DFT results

crystal, case, theory, remark, molybdenum 3d5/2 electron binding energy below the Fermi level after calibration against a single experimental peak [eV], EB(Mo 3d5/2) − EB(substrate Mo 3d5/2) [eV]
"Mo(110), with half a layer of O in threefold hollows (2×1)", "surface Mo atom (bonded to O and 10 Mo, and to F and N of the adsorbate; 1.1 Å below the adsorbate-free surface's top heavy atom) beside reacted NF3 (split into N (on Mo) and 3 × F (on Mo)), coverage 0.89 per nm²", PBEsol ΔSCF on r2SCAN+rVV10 geometries, "its lab check passed, but had no case like this; other products may be lower", 228.27, 0.37